Relaxed structures from a DFT study of an O vacancy near the interface of Al2O3 on As-terminated GaAs(001)

They can include metastable forms and reference structures, such as a clean host or a free molecule. Learned potentials proposed many of the starting structures, and made any amorphous part.

A periodic cell (Al112As112Ga96H8O155), relaxed in HSE06:
483
Lattice="11.3358 11.3358 0 -11.3358 11.3358 0 -0.0883 -0.3394 31.3893" pbc="T T T"
As -1.684 3.517 0.046
As -1.717 14.808 0.04
As 1.168 6.545 0.237
As -7.716 14.889 0.239
As -3.803 7.343 0.317
As 3.619 14.868 0.271
As 1.103 17.853 0.261
As -3.79 18.66 0.33
H 0.094 5.48 0.431
As -10.473 11.752 0.389
As 0.872 11.772 0.399
H 0.035 16.801 0.52
As -0.999 10.042 0.572
As -1.015 21.381 0.555
As -6.486 10.164 0.736
As 4.875 10.18 0.787
As -4.778 11.931 0.917
As 6.576 11.951 0.928
Ga -2.749 5.316 1.399
Ga -2.761 16.625 1.396
Ga -0.156 2.551 1.625
Ga -0.17 13.877 1.622
Ga 2.732 5.294 1.689
Ga -5.96 14.036 1.726
Ga 5.384 14.041 1.746
Ga 2.705 16.626 1.691
Ga 0.059 8.086 1.783
Ga 0.036 19.415 1.795
Ga -5.446 8.194 1.882
Ga 5.912 8.188 1.894
Ga -8.585 11.033 1.881
Ga 2.763 11.052 1.891
Ga -2.757 10.952 2.081
Ga 8.582 10.962 2.083
As -4.266 15.318 2.992
As 7.079 15.334 2.992
As 4.234 18.09 3.044
As 1.34 3.876 3.146
As -1.472 6.701 3.103
As 4.246 6.758 3.052
As -1.491 18.027 3.113
As 1.454 9.498 3.238
As 1.322 15.206 3.151
As 1.441 20.829 3.24
As -7.21 12.523 3.265
As -1.401 12.517 3.292
As 4.135 12.533 3.283
As 9.947 12.522 3.291
As -4.193 9.553 3.449
As 7.158 9.557 3.459
Ga -5.678 16.674 4.499
Ga 5.655 16.681 4.495
Ga -0.052 5.312 4.555
Ga 2.878 8.091 4.618
Ga 0.007 10.984 4.617
Ga -2.93 13.922 4.574
Ga 8.412 13.93 4.571
Ga -0.06 16.648 4.561
Ga 2.871 19.422 4.617
Ga 0.009 22.322 4.625
Ga -2.771 8.06 4.704
Ga -5.731 11.059 4.651
Ga 5.612 11.061 4.655
Ga -8.615 13.895 4.682
Ga 2.716 13.902 4.684
Ga -2.77 19.392 4.718
As -1.474 3.944 6.02
As -4.294 6.698 6.032
As 1.403 6.701 5.994
As -7.115 9.576 6.03
As -1.391 9.563 6.045
As 4.225 9.581 6.03
As -4.283 12.467 6.024
As 7.058 12.475 6.024
As -7.102 15.3 5.995
As -1.479 15.274 6.023
As 4.234 15.306 5.994
As -4.295 18.031 6.04
As 1.402 18.032 6
As -9.955 12.405 6.074
As 1.378 12.404 6.066
As -1.386 20.899 6.056
Ga -0.064 2.496 7.442
Ga 0.023 8.139 7.434
Ga -5.681 8.169 7.438
Ga 5.653 8.171 7.437
Ga -2.851 11.003 7.419
Ga 8.485 11.009 7.422
Ga -0.062 13.827 7.439
Ga -5.706 13.873 7.432
Ga 5.628 13.878 7.431
Ga 0.029 19.474 7.443
Ga -2.874 5.32 7.473
Ga 2.816 5.335 7.453
Ga -8.521 10.988 7.475
Ga 2.811 10.993 7.468
Ga -2.871 16.652 7.477
Ga 2.82 16.67 7.46
As 1.382 3.903 8.849
As -1.43 6.753 8.843
As -4.259 9.583 8.848
As 7.072 9.588 8.847
As 4.239 12.437 8.848
As 1.388 15.229 8.849
As -1.424 18.082 8.848
As 4.224 6.773 8.86
As 1.398 9.559 8.864
As -7.091 12.432 8.853
As -1.451 12.406 8.867
As 9.88 12.415 8.874
As -4.287 15.241 8.882
As 7.047 15.247 8.883
As 4.235 18.102 8.869
As 1.409 20.888 8.879
Ga -0.039 5.321 10.267
Ga -2.841 8.158 10.274
Ga 2.807 8.171 10.297
Ga -5.656 11.027 10.269
Ga -0.035 10.959 10.273
Ga 5.663 11.028 10.264
Ga -8.521 13.836 10.271
Ga -2.865 13.82 10.289
Ga 2.812 13.829 10.285
Ga 8.459 13.828 10.299
Ga -0.03 16.644 10.268
Ga -5.684 16.699 10.267
Ga 5.655 16.694 10.291
Ga -2.843 19.495 10.262
Ga 2.823 19.495 10.313
Ga -0.037 22.297 10.268
As -9.94 12.381 11.648
As -1.496 3.957 11.698
As -4.232 6.74 11.718
As 1.382 6.726 11.687
As -7.076 9.612 11.676
As -1.463 9.564 11.718
As 4.228 9.623 11.665
As -4.229 12.396 11.731
As 1.394 12.372 11.66
As 7.077 12.403 11.73
As -7.099 15.291 11.666
As -1.485 15.275 11.694
As 4.241 15.275 11.688
As 1.405 18.03 11.694
As -4.244 18.08 11.696
As -1.465 20.9 11.708
Ga -0.08 2.455 12.984
Ga 5.679 8.224 13.03
Ga -0.08 13.777 13.006
Ga -5.617 13.924 13.05
Ga 2.814 5.341 13.116
Ga -0.078 8.088 13.104
Ga -5.623 8.227 13.069
Ga -8.49 11.024 13.097
Ga 2.828 11.014 13.133
Ga 5.688 13.894 13.101
Ga -0.071 19.407 13.066
Ga -2.883 5.329 13.248
Ga -2.832 10.972 13.214
Ga 8.475 10.971 13.183
Ga 2.827 16.646 13.159
Ga -2.885 16.663 13.205
As 1.353 3.819 14.382
As 1.372 9.504 14.449
As -7.046 12.546 14.421
As 1.374 15.1 14.414
As 1.406 20.817 14.395
As -6.994 6.804 14.485
As 4.302 6.822 14.46
As -1.376 12.415 14.545
As 9.931 12.432 14.498
As 4.248 12.527 14.485
As -4.281 9.539 14.631
As 7.009 9.541 14.581
As -1.428 18.057 14.623
As -1.433 6.74 14.671
As -4.285 15.228 14.655
As 7.044 15.21 14.678
Ga 0.03 22.23 15.79
Ga -0.103 5.051 15.903
Ga 2.833 8.177 15.875
Ga 0.104 10.958 15.931
Ga 5.643 11.125 15.904
Ga -5.639 11.184 15.869
Ga -8.451 13.956 15.86
Ga -0.098 16.378 15.866
Ga 2.855 19.509 15.857
Ga 2.791 13.834 15.999
Ga 5.528 16.642 16.044
Ga -5.827 16.665 15.983
Ga -2.791 13.77 16.071
Ga 8.539 13.754 16.088
Ga -2.833 19.527 16.053
Ga -2.794 8.213 16.176
As 1.936 17.426 16.933
As 1.941 6.09 16.982
As 9.487 10.143 17.059
As -7.608 10.236 17.104
As 3.674 10.198 17.148
As -9.43 11.966 17.078
As -1.782 10.17 17.194
As 3.704 4.389 17.407
As 1.864 11.924 17.404
As 3.675 15.718 17.419
As -1.148 3.537 17.476
As -4.203 6.589 17.547
As 7.037 12.327 17.547
As -4.294 12.386 17.545
As -1.177 14.924 17.471
As -4.271 17.99 17.483
H -5.39 13.473 17.707
H 5.952 13.413 17.763
H 1.502 17.752 18.33
H 1.552 6.396 18.401
Al -2.545 5.128 18.643
Al -2.617 16.508 18.564
Al -1.261 21.144 19.289
Al -6.925 10.16 19.443
Al -10.102 12.105 19.43
Al -1.326 9.779 19.467
Al 4.179 10.24 19.508
Al 6.317 7.384 19.667
O -1.609 17.394 19.708
O 0.426 21.882 19.719
O -1.479 5.982 19.765
Al -4.95 7.273 19.764
O -6.028 8.703 19.938
O -0.482 8.265 19.979
O 4.994 8.695 19.987
O -0.55 19.693 20.041
O 8.479 10.131 20.105
O -5.997 11.574 20.134
O 5.265 11.595 20.095
O -3.157 15.594 20.092
O -3.13 4.291 20.188
O -8.381 9.487 20.156
O -2.97 10.052 20.151
O 2.517 10.171 20.213
Al 7.271 11.421 20.249
O -8.68 12.968 20.228
O 2.061 18.609 20.213
O 0.111 1.857 20.278
O 2.684 13.207 20.305
Al 1.2 20.308 20.289
O 5.038 6.24 20.376
O -6.374 6.307 20.413
O 2.149 7.294 20.382
Al -4.089 11.386 20.364
O 5.44 14.581 20.445
Al -7.551 7.81 20.54
Al 1.136 8.929 20.493
O 0.027 10.558 20.519
Al 1.444 11.796 20.495
O -5.933 14.511 20.457
O -3.125 12.87 20.61
O 8.199 12.909 20.553
Al 4.413 13.11 20.6
Al 3.868 7.538 20.727
O 7.676 7.733 20.727
Al -6.969 12.995 20.652
O 0.22 13.193 20.654
O 0.309 15.858 20.671
O -3.558 7.606 20.809
Al -4.122 14.352 20.758
Al 7.211 14.383 20.819
O 0.371 4.435 20.896
O 2.817 4.444 20.89
O 2.79 15.868 20.872
Al -1.484 16.026 20.934
Al 1.52 17.104 20.879
Al -1.819 18.698 20.913
Al -1.416 4.658 21.021
Al 4.531 4.686 21.029
Al -1.735 7.317 20.958
Al 1.494 14.493 20.99
Al 1.57 5.684 21.086
Al 4.533 16.073 21.135
Al -1.377 1.555 21.21
Al 1.449 2.905 21.152
Al -1.391 12.929 21.337
Al -3.49 9.13 21.844
Al 7.84 9.194 21.823
O -1.628 3.134 22.063
O 7.196 10.867 22.09
O -1.686 14.541 22.087
O 1.005 20.424 22.09
O -1.606 5.981 22.243
O -1.758 8.832 22.181
O -4.154 10.833 22.15
O 10.24 11.505 22.2
O -1.681 17.319 22.18
O -1.831 20.076 22.228
O -7.642 7.743 22.337
O 1.019 8.933 22.266
O 1.75 11.892 22.349
Al -0.438 10.056 22.445
O 4.373 13.037 22.372
O -6.832 13.092 22.429
O 3.777 7.761 22.46
O -4.353 14.369 22.543
Al -0.53 21.235 22.502
O -1.251 11.682 22.553
O 7.007 14.238 22.603
O 1.274 17.661 22.565
O 4.783 4.746 22.802
O 1.41 6.269 22.759
O -7.185 10.241 22.894
O 1.417 14.722 22.941
O 4.84 15.862 22.855
Al 2.026 19.249 22.932
O 4.206 10.28 22.979
O -4.699 8.456 23.135
O 6.7 8.483 23.143
Al 3.399 11.726 23.074
Al 2.116 7.876 23.159
Al -6.446 8.755 23.194
Al -5.986 14.446 23.189
Al 4.977 8.828 23.257
Al -2.755 3.015 23.403
Al 5.431 13.981 23.422
Al -2.825 14.36 23.425
Al -7.087 11.761 23.579
Al 1.289 13.083 23.625
Al 1.547 2.191 23.679
Al 7.503 11.509 23.729
Al -3.873 11.426 23.788
Al 1.276 16.347 23.751
Al -1.829 17.221 23.911
Al -1.83 5.943 23.968
O 8.709 12.786 24.105
O -0.172 10.322 24.234
O -2.844 12.828 24.224
O -0.244 21.523 24.238
Al 1.39 5.306 24.269
O -2.82 4.447 24.393
O -5.473 11.845 24.442
O 6.03 12.25 24.371
O -8.521 12.335 24.439
O -2.872 15.799 24.395
O 0.04 1.632 24.519
O 1.736 3.683 24.536
O -2.67 7.383 24.485
O 2.711 12.472 24.533
O -2.592 18.686 24.492
O -2.702 10.369 24.62
O 8.64 10.388 24.587
Al -1.354 11.722 24.565
Al 10.069 11.693 24.631
O -0.11 13.111 24.649
Al 4.587 16.376 24.596
O 2.738 16.865 24.62
O 2.025 19.767 24.615
Al 4.58 5.206 24.686
O 2.115 8.672 24.744
O -0.276 16.669 24.684
O -0.309 5.646 24.84
O 2.942 6.111 24.785
Al -4.617 7.636 24.8
Al 6.798 7.666 24.814
O -6.455 8.196 24.882
O 5.019 8.286 24.944
O -6.295 14.726 24.856
O -5.065 5.902 25.017
O 4.963 14.646 24.953
O -5.048 17.29 25.059
Al -2.242 8.849 25.393
Al -2.202 20.196 25.355
Al 0.759 20.756 25.401
Al 0.773 9.613 25.482
Al -3.858 4.857 25.835
Al -7.889 8.917 25.765
Al 3.594 8.954 25.799
Al -3.855 16.201 25.853
O -7.14 10.503 26.031
O 4.154 10.605 25.986
Al 5.559 11.684 25.987
Al 0.05 2.052 26.235
Al -5.734 11.526 26.172
Al -8.546 11.805 26.16
Al 2.789 11.924 26.234
O -3.815 8.502 26.292
O 7.599 8.511 26.285
O -0.621 8.756 26.331
O -0.615 20.028 26.328
O -9.472 10.276 26.373
Al -0.063 13.312 26.438
Al 2.712 17.309 26.398
O 4.177 4.965 26.509
O 1.713 10.556 26.544
O -1.109 11.863 26.549
O 10.313 11.932 26.506
Al -0.551 16.447 26.524
O 4.154 16.359 26.499
Al -0.534 5.167 26.588
O -2.413 5.59 26.634
Al 2.856 6.076 26.642
O -2.385 16.939 26.63
Al -6.576 14.648 26.652
Al 4.731 14.708 26.729
O 1.692 1.765 26.847
O -6.858 12.805 26.808
O 4.436 12.852 26.843
O 1.683 13.319 26.811
O 6.924 11.361 26.929
O -0.668 3.463 26.964
O 1.18 5.642 26.961
O -4.304 11.339 27.021
O -0.772 14.796 27.014
O -4.781 15.114 26.954
O 6.546 15.145 26.975
O 1.111 16.927 26.98
O 3.133 18.974 26.952
O 3.262 7.775 27.068
Al -3.655 8.406 28.018
Al 7.721 8.416 28.011
Al -0.244 8.691 28.139
Al -0.223 20.029 28.134
Al -1.041 11.646 28.314
Al 10.35 11.704 28.266
Al -2.542 5.646 28.396
O -7.553 14.46 28.386
O 3.762 14.492 28.431
Al -2.536 16.993 28.406
O -3.93 6.742 28.526
O -3.932 18.097 28.52
Al 1.687 2.329 28.569
O -0.789 5.535 28.582
O -1.956 8.594 28.643
Al 6.922 11.465 28.639
Al 1.714 13.725 28.562
O -1.927 19.952 28.646
O 1.044 7.638 28.699
O 0.132 10.331 28.746
Al -4.389 11.467 28.733
Al -6.905 12.731 28.741
Al 4.434 12.736 28.746
O -0.135 13.097 28.728
Al -4.553 14.903 28.736
Al 6.803 14.9 28.745
O -0.812 16.859 28.658
O 1.034 18.957 28.697
O 0.19 21.696 28.662
O -0.122 1.781 28.833
Al 2.948 7.772 28.833
Al 2.945 19.038 28.751
O -2.863 4.02 28.905
Al 1.055 5.749 28.872
O 2.939 5.902 28.91
O -2.897 15.373 28.91
Al 1.027 17.077 28.91
O -6.21 11.088 28.981
O 5.122 11.102 29.027
O 2.642 12.249 29.047
O -5.114 13.257 29.014
O 6.229 13.258 28.992
Al -0.771 3.522 29.069
O 1.083 3.912 29.124
O 8.807 11.378 29.077
O -8.673 12.228 29.098
Al -0.806 14.871 29.062
O 2.898 17.229 29.069
O 7.121 9.562 29.232
O -2.546 11.341 29.189
O 1.041 15.24 29.163
O -6.514 7.787 29.289
O -4.247 9.526 29.272
O 4.804 7.808 29.4
O -8.407 9.425 29.372
O -5.683 16.214 29.384
O 5.659 16.195 29.415
O 2.913 9.469 29.454
Al 1.715 10.786 29.549
Al 3.904 4.478 29.564
Al -9.591 10.749 29.567
Al 3.9 15.829 29.63
Al -6.594 9.541 29.736
Al -5.248 6.573 29.758
Al 6.094 6.583 29.779
Al 4.726 9.578 29.802
Al 8.813 9.778 29.944
Al -2.55 9.702 29.998
H -4.485 11.765 30.851
H 6.861 11.764 30.859
